First-principles data

According to r2SCAN + defect scattering theory, the S_i defect in titanium disilicide (TiSi2) (space group Fddd) (lattice parameters ordered a < b < c) (remark: not checked against measurements; a host atom left its site as it relaxed) has an average residual resistivity per at.% over crystal directions, dilute limit of 15.0 μΩ cm per at.%, a dρ_0,a/dc (c → 0) of 12.9 μΩ cm per at.%, a b-axis residual resistivity per atomic percent in the dilute limit of 16.7 μΩ cm per at.% and an out-of-plane (c-axis) residual resistivity per at.%, dilute limit of 15.5 μΩ cm per at.%.